* LaCo2Sn2 in C2/m: r2SCAN resistivity–mean free path product along the worst axis 59.9 ×10⁻¹⁶ Ω m²
* Li-Ir-Be compound LiIr5Be6 in Immm: r2SCAN resistivity–mean free path product along the worst axis 14.3 ×10⁻¹⁶ Ω m²